DFT results

the Zr₀.₈Ta₀.₂O₂.₁/Si heterojunction was studied in dielectric-dependent PBE0 (remark: a learned potential made the glass; this method failed its lab check), where its calculated dielectric film band gap (E_g) equals 5.548 eV. Within dielectric-dependent PBE0, the Lu₀.₅Zr₀.₅O₁.₅N₀.₁₇/Ge heterojunction (remark: a learned potential made the glass; this method failed its lab check) is found to have a calculated dielectric film band gap (E_g) of 4.822 eV. Within dielectric-dependent PBE0, the B₂O₃/InP heterojunction (remark: a learned potential made the glass; this method failed its lab check) is found to have a calculated dielectric film band gap (E_g) of 10.383 eV. amorphous Mg2Nb2O7 on GaAs was studied in dielectric-dependent PBE0 (remark: a learned potential made the glass; this method failed its lab check), where its calculated dielectric film band gap (E_g) equals 5.681 eV. Within dielectric-dependent PBE0, the Y₂O₃/SiGe₃ heterojunction (remark: a learned potential made the glass; this method failed its lab check) is found to have a calculated dielectric film band gap (E_g) of 5.463 eV. Within dielectric-dependent PBE0, the ZrO₂/Ge₇Sn heterojunction (remark: a learned potential made the glass; this method failed its lab check) is found to have a calculated dielectric film band gap (E_g) of 5.448 eV. Within dielectric-dependent PBE0, amorphous Ta0.7Hf0.3O2.35 on monolayer MoS2 (remark: a learned potential made the glass; this method failed its lab check) is found to have a calculated dielectric film band gap (E_g) of 5.747 eV. Within dielectric-dependent PBE0, the Ho₂O₃/4H-SiC heterojunction (remark: a learned potential made the glass; 4f levels left out) is found to have a calculated dielectric film band gap (E_g) of 5.244 eV.